Calculated properties

1. diamond cubic Si in Fd-3m, Au(Si)–Naᵢ complex, minimum-energy configuration at every charge state: DFT (r2SCAN) lowest principal value of the defect elastic dipole, q = -1, Fermi energy at the valence-band maximum (expansion positive) 5.0 eV, intermediate principal value of the elastic dipole tensor (positive = expansive) for charge state -1, Fermi level at the VBM 12.6 eV, elastic dipole tensor, max. principal value (q = -1, E_F at VBM, > 0 for expansion) 13.8 eV
2. vacant Ge site near the interface between a SiO₂ layer and the underlying Si₀.₅Ge₀.₅(001) held at the in-plane lattice constant of Si, 9.0 Å from interface 2 on the Si₀.₅Ge₀.₅ side, at a site with 2 Ge and 2 Si nearest neighbours: hybrid DFT (HSE06) (remark: one site in one model; the defect moves or rebonds away from this site; this method missed its lab check) isotropic Si-29 hyperfine coupling constant of the atom with the largest spin density, charge state -3 -386.7 MHz
3. a-InGaZnO (In:Ga:Zn = 3:2:1), O atom (bonded to 2 Ga and 2 Zn at 1.88 to 2.37 Å), quenched, defect-free, sample ID 6: HSE06 on r²SCAN geometries (remark: such values missed their lab check; a learned potential made the glass) ¹⁷O C_Q 4.05 MHz
4. amorphous In-Ga-Zn oxide (In:Ga:Zn = 4:1:1), Zn atom (bonded to 5 O; 2.45 Å from the defect) at interstitial H (charge -1; as a hydroxyl; nearest metals Zn at 2.5 Å, In at 2.5 Å, In at 2.7 Å, In at 2.8 Å and In at 3.0 Å): LAK on r²SCAN geometries (remark: such values missed their lab check; a learned potential made the glass; metals trap two of the electrons, and in HSE06 such forms are almost never as stable as charge +1; includes a lasting rearrangement of the glass) ⁶⁷Zn quadrupolar coupling constant C_Q 18.7 MHz
5. a Ga dangling bond (backed by three N) near the interface of SiO2 on the polar faces of Al0.25Ga0.75N, 0.6 Å into the Al0.25Ga0.75N from interface 1, the metal face, (0001), of Al0.25Ga0.75N against SiO2, total charge 0, reaction: Ga• + H2O → Ga-OH + H: DFT (r2SCAN) (remark: one path at one site in one model; the released atom ends up bonded, not free; not checked against measurements) relative energy of the initial state (zero: separated neutral dangling bond and H₂O gas molecule) -2.25 eV
6. SiH₃SiH₂SiH₂/PtSi(011) (b < a < c setting, Si-terminated) with 15.8 Si/nm² preadsorbed, simulation cell of 1.58 nm² in the surface plane: rev-vdW-DF2 (remark: the surface itself rearranges; the layer rearranges into a lower form than its reference; the search may have missed a lower arrangement of the layer) shortest adsorbate-surface Si-Si bond length 2.35 angstrom, d_max(Si-H) within the adsorbate 1.50 angstrom, max. Si-Si bond length (adsorbate) 2.36 angstrom
7. a-InGaZnO (In:Ga:Zn = 2:1:3), O atom (of a hydroxyl; neighbours Zn at 1.99 Å (which has 4 O), Zn at 2.02 Å (4 O), Zn at 2.02 Å (3 O); H at 1.001 Å; 1.0 Å from the defect) at interstitial H (charge -1; as a hydroxyl; nearest metals Zn at 2.1 Å, Zn at 2.3 Å, Zn at 2.4 Å, In at 2.5 Å and In at 2.7 Å): LAK on r²SCAN geometries (remark: such values missed their lab check; a learned potential made the glass; the structure isn't a minimum in HSE06; metals trap two of the electrons, and in HSE06 such forms are almost never as stable as charge +1; includes a lasting rearrangement of the glass) ¹⁷O C_Q -4.38 MHz, electric field gradient asymmetry parameter 0.25
8. monoclinic Ga₂O₃, Sn(Ga)–Vac(Ga) complex, charge -1, spin 1/2, on the Ga site with 4 O at a mean 1.84 Å and the Ga site with 4 O at a mean 1.84 Å, about Cs symmetry, nucleus: O with 3 Ga at 1.86 to 2.04 Å, 2.73 Å from the atom with the most spin, mean of 2 alike: DD-PBE0 on HSE06 geometries (remark: this charge is never the stable one) ¹⁷O isotropic hyperfine coupling constant -3.55 MHz, anisotropic ¹⁷O hyperfine coupling constant b (A∥ = a + 2b) -4.94 MHz, ¹⁷O quadrupole coupling constant -2.51 MHz, spin density integrated over the atom's Voronoi cell 0.025 electrons